DFT results

Al(N(CH3)2)2(dmap) adsorbed on Al/Cu-terminated η2-CuAl(001) (axes b < c < a), dmap: 1-dimethylamino-2-propoxide / detailed balance with unit sticking on optB88-vdW//rev-vdW-DF2 (remark: the same calculation in rev-vdW-DF2 missed its lab check on binding energies) / lg(k$_{des}$/s⁻¹) at T = 200 °C: -13.5 / lg(k$_{des}$/s⁻¹) at T = 300 °C: -7.4 / lg(k$_{des}$/s⁻¹) at T = 400 °C: -3.1